DFT results

a-Si3N4 with 4.3 NH2/nm² and 4.3 NH/nm², reaction N-H* + MoO2Cl2 → N-MoO2Cl* + HCl at a full inhibitor layer of methanesulfonic acid (bound by MeSO3H + NH2* → CH3SO3* + NH3; 3.4 per nm²), 1.16 nm² cell
functional: r2SCAN+rVV10
remark: one patch of a glass that a learned potential made; the slab has a lower form
Bader charge of the reacting N atom at the transition state: -2.00 e
Bader charge of the reacting H atom at the transition state: 0.43 e
Bader charge of the reacting Mo atom at the transition state: 2.56 e
Bader charge of the reacting Cl atom at the transition state: -0.51 e

chlorine-terminated Si(001)-2×1 surface, reaction SiCl2(g) + Cl* → SiCl3* (insertion in a surface bond) at a surface Si atom, 2.36 nm² cell
functional: HSE06-D3(BJ)//r2SCAN+rVV10
remark: not checked against measurements
activation barrier (from the adsorbed state): 0.33 eV
transition-state energy (relative to the separated reactants): -0.04 eV
reverse barrier: 1.71 eV
overall barrier (largest rise from any state to a later one): 0.33 eV

gas-phase dissociative electron attachment e⁻ + Ti(OiPr) → Ti⁻ + OiPr
functional: ωB97M-V//ωB97X-D3(BJ)
remark: not checked against measurements; a ground state's spin is unsure
thermochemical threshold energy at 0 K: 3.82 eV

an isolated pair of neutral Kr and W atoms, lowest electronic state found, head-on collision, by centre-of-mass energy
functional: scalar-relativistic CCSD(T)
remark: not checked against measurements
distance of closest approach (at 300 eV): 0.933 Å
distance of closest approach (at 1000 eV): 0.686 Å

transition state of the gas-phase abstraction Ru(CH3)Cp(CO)2 + H → Ru(CH2)Cp(CO)2 + H2, doublet path
functional: ωB97X-D3(BJ)
C-H distance (breaking bond): 1.36 Å
C-H Mayer bond order (breaking bond): 0.48
H-H distance (forming bond): 0.95 Å
H-H Mayer bond order (forming bond): 0.48

first transition state in the aqueous oxidation of the Si-Si bond of SiH2(OH)-SiH2PH2 (a cluster model of phosphorus-doped silicon) by HO2⁻, 3 further explicit waters, etchant at 1 mol/L, multistep oxidation; at this point: Si-O forms
functional: ωB97M-V/SMD//B3LYP-D4
Si-Si Wiberg bond order (bond to the leaving group): 0.93
intrinsic atomic orbital charge on the central Si: 0.88 e
intrinsic atomic orbital charge on the leaving Si: 0.32 e
Si-O Wiberg bond order (forming bond): 0.18

(010)-oriented YF3 surface, ligand transfer F* + Hhfac → hfac* + HF, which hands hfac to a top Y atom (originally bonded to 8 F), 1.66 nm² cell
functional: rev-vdW-DF2//r2SCAN+rVV10
remark: not checked against measurements
adsorption energy before reaction (negative if bound): -0.89 eV
reaction energy (from the separated reactants to the adsorbed products, before desorption): -0.41 eV
reaction energy (from the separated reactants to the separated products, in the surface's lowest form found): -0.08 eV

bond scission of adsorbed Mo(PF)F2 that gives Mo(PF)F* and F* on molybdenum (110)
functional: RPBE//rev-vdW-DF2
activation barrier from the adsorbed reactant: 0.37 eV

amorphous In-Ga-O with In:Ga = 1:5, Ga atom (bonded to 4 O; 3.83 Å from the defect) at an O vacancy (charge +2; the missing O was bonded to 3 Ga; nearest metals Ga at 2.0 Å, Ga at 2.1 Å, Ga at 2.5 Å, In at 3.0 Å and Ga at 3.3 Å)
functional: DFT-r2SCAN
remark: not checked against measurements; a learned potential made the glass; without the cell's charged background, about 0.2 eV higher per unit of positive charge; with the core hole its sign may differ
initial-state Ga 1s binding-energy shift (relative to its element's mean in the defect-free film): 0.50 eV
initial-state Ga 1s binding-energy shift (relative to the same atom without the defect): -0.08 eV

CdS in P63mc, inversion domain boundary of the type IDB* on (10-10), under 3% compressive strain along the plane's normal, counting the work against that constant stress, repeated every 28 Å
functional: DFT-r2SCAN
remark: not checked against measurements; a shift away from the gap comes only from the repetition
calculated band gap narrowing: -0.023 eV
valence band edge relative to the perfect crystal's: -0.001 eV
conduction band edge relative to the perfect crystal's: 0.021 eV

gaseous In(OH), name: hydroxoindium
functional: binary-encounter-Bethe (BEB) theory on Hartree-Fock orbitals with an ωB97M-V threshold
remark: not checked against measurements
total electron-impact ionization cross section at 10 eV: 0.161 Å²
total electron-impact ionization cross section at 12 eV: 0.554 Å²
total electron-impact ionization cross section at 15 eV: 1.36 Å²
total electron-impact ionization cross section at 20 eV: 2.56 Å²
total electron-impact ionization cross section at 30 eV: 4.08 Å²
total electron-impact ionization cross section at 50 eV: 5.58 Å²

substitution step from [TeOF4(OH)]⁻ to [TeOF5]⁻ in water (HF consumed, H2O released)
functional: r2SCAN-D4/SMD//B3LYP-D4 with no outer waters
remark: not checked against measurements, and ωB97M-V/SMD's mean absolute error on binding constants is 8.1 log units
log10 of the equilibrium constant at 25 °C: 1.8